{"compound": "Mg6SiGe3", "space_group": "Imma, orthorhombic", "method": "SevenNet-l3i5 (machine-learned potential)", "average volume per atom [Å³ per atom]": 20.0}
{"compound": "TaV3Pd4", "space_group": "Pmm2", "method": "DFT-r2SCAN", "average volume per atom [Å³ per atom]": 14.8}